{"compound": "surface-bound Mo(PF3)2 on silicon-terminated tetragonal MoSi2(112)", "method": "rev-vdW-DF2", "q_Bader(ads) [e]": -0.13, "adsorption-induced work function change at a coverage of one adsorbate per 1.24 nm² [eV]": 0.61, "highest adsorbate normal-mode frequency (harmonic approximation) [cm⁻¹]": 837}